{"formula": "scandium orthotantalate (ScTaO4)", "sg": "#13", "case": "at p = 10 GPa", "xc": "LDA", "enthalpy relative to the P-4m2 structure [meV/atom]": -24.19}
{"formula": "aluminum orthotantalate (AlTaO4)", "sg": "#15", "case": "at p = 3 GPa", "xc": "LDA", "remark": "doubtful: it includes the strain energy of another functional's geometry", "enthalpy relative to the P-4m2 structure [meV/atom]": -154.1}
{"formula": "M'-type lutetium orthotantalate", "case": "at p = 5 GPa", "xc": "TPSS", "remark": "doubtful: it includes the strain energy of another functional's geometry", "enthalpy relative to the P-4m2 structure [meV/atom]": -142.3}
{"formula": "T-yttrium orthoniobate", "case": "at p = 5 GPa", "xc": "WC", "remark": "doubtful: it includes the strain energy of another functional's geometry", "enthalpy relative to the P-4m2 structure [meV/atom]": -196.7}
{"formula": "bismuth antimonate (BiSbO4)", "sg": "#2", "case": "at p = 5 GPa", "xc": "LDA", "enthalpy relative to the P-4m2 structure [meV/atom]": -245.4}